Computed values

Compound & Space group & Method & Calculated band gap [eV] \\
\hline
Mn3NbFe2 & P4/mmm & HISS & 0.00 \\
COS (carbonyl sulphide) & R3m & DD-RSH-CAM & 8.32 \\